Computed values

r²SCAN gives hexagonal NaPF6 (P6_3, No. 173) an electronic permittivity of 1.67.
r²SCAN predicts that monoclinic Na2BeF4 (P2_1/c, No. 14) has an electronic permittivity of 1.83, a lowest optical vibration of 71 cm⁻¹, a highest vibration at Γ, with the longitudinal shift of 960 cm⁻¹ and a polar coupling factor 1/ε∞ − 1/ε0 of 0.382.
r²SCAN gives monoclinic NaBe2(BO3)F2 (Cc, No. 9) an electronic permittivity of 1.88.
In the lab, LiF (rocksalt, Fm-3m) shows an electronic permittivity of 1.92 (long-wavelength electronic). r²SCAN gives LiF (P63mc) an electronic permittivity of 1.83, a lowest optical vibration at Γ of 92 cm⁻¹ and a highest vibration at Γ, with the longitudinal shift of 685 cm⁻¹.
r²SCAN gives gamma-LiBO2 an electronic permittivity of 2.81, a lowest optical vibration of 304 cm⁻¹, a highest vibration at Γ, with the longitudinal shift of 1208 cm⁻¹ and a polar coupling factor 1/ε∞ − 1/ε0 of 0.226.
r²SCAN gives orthorhombic Ca5Ga2As6 (Pbam, No. 55) an electronic permittivity of 10.43, a lowest optical vibration at Γ of 55 cm⁻¹ and a highest vibration at Γ, with the longitudinal shift of 272 cm⁻¹.
r²SCAN gives tetragonal LuAuTe2 (P-42_1m, No. 113) an electronic permittivity of 12.77, a lowest optical vibration at Γ of 7 cm⁻¹ and a top vibration frequency of 162 cm⁻¹.
r²SCAN gives orthorhombic MgTlSb (Pnma, No. 62) an electronic permittivity of 19.76.
r²SCAN gives cubic K3NaF4 (Pm-3m, No. 221) an electronic permittivity of 1.91, a lowest optical vibration of -91 cm⁻¹ and a highest vibration at Γ, with the longitudinal shift of 350 cm⁻¹.
In experiments on TiO2 (rutile, P42/mnm), the electronic permittivity is 7.37 (weighted mean over directions). r²SCAN gives TiO2 (P21/c) an electronic permittivity of 6.79, a lowest optical vibration of 50 cm⁻¹, a highest vibration at Γ, with the longitudinal shift of 838 cm⁻¹, a largest principal refractive index of 2.67 and a largest principal Born charge of Ti of 7.17 e.
HSE06 predicts that triclinic P4O7 (P1, No. 1) has an electronic permittivity of 2.48, a lowest optical vibration at Γ of 54 cm⁻¹ and a highest vibration at Γ, with the longitudinal shift of 1344 cm⁻¹.
r²SCAN predicts that tetragonal LuPaO4 (P4/mmm, No. 123) has an electronic permittivity of 5.08, a lowest optical vibration at Γ of 113 cm⁻¹, a highest vibration at Γ, with the longitudinal shift of 638 cm⁻¹ and a mean frequency of the polar vibrations of 260 cm⁻¹.